At the PBEsol level, the jump of one host Si atom into a neighboring Si vacancy in Ti5Si3 (P63/mcm) (3.88 Å jump with fractional vector 0, -0.39, 0.5) (remark: not checked against measurements; not relaxed in its magnetic state; the jump passes through an intermediate minimum) shows a migration energy Em of 4.57 eV.